First-principles data

r²SCAN+D3(BJ) run on Th2SeS5 (space group Pm), sheet, 1 layer finished: directional harmonic mean hole mass ⟨1/mh*⟩⁻¹ = 0.717 m_e
LDA run on barium titanium oxide (BaTiO3) (space group Pm, No. 6), Ba_i⁰ center, supercell size: 30 atoms, reference: pure elements (remark: doubtful: it includes the strain energy of another functional's geometry) finished: E_f = 5.54 eV